Computed values

At the GGA-PBEsol level, monoclinic Cd3Zn3S2Te4 (Pm, No. 6) shows an energy of formation of -0.4 eV/atom.

At the MACE-MPA-0 (machine-learned potential) level, rhombohedral Ti2V2C3 (R3m, No. 160) shows an energy of formation of -0.6 eV/atom.

According to MS-PBEl, NbSnPtS6 (P3m1) (remark: doubtful: it includes the strain energy of another functional's geometry) has an energy of formation of -0.5 eV/atom.

At the BEEF-vdW level, Cu2HgSnSeS2Te (Cm) shows an energy of formation of -0.2 eV/atom.

According to PET-OMat-S (machine-learned potential), hexagonal IrGa2Al6 (P-62m, No. 189) has an energy of formation of -0.3 eV/atom.

At the r2SCAN+D3(BJ) level, monoclinic TaPtS4 (P2/m, No. 10) shows an energy of formation of -0.8 eV/atom.

According to GGA-PBEsol, trigonal Ta3CoNi2Si3 (P3m1, No. 156) has an energy of formation of -0.2 eV/atom.

According to PET-OMat-S (machine-learned potential), orthorhombic NiAg2Cu5 (Pmmm, No. 47) has an energy of formation of 0.1 eV/atom.

According to rev-vdW-DF2, orthorhombic ScHTeSe (Cmc21, No. 36) has an energy of formation of -0.8 eV/atom.

According to GGA-PBEsol, hexagonal barium nickelate (P63mc, No. 186) has an energy of formation of -1.8 eV/atom.

According to LDA, InAlS2 (Cm) (remark: doubtful: it includes the strain energy of another functional's geometry) has an energy of formation of -0.8 eV/atom.

At the TM level, monoclinic RhCo2Cu2Al5 (C2/m, No. 12) (remark: doubtful: it includes the strain energy of another functional's geometry) shows an energy of formation of -0.4 eV/atom.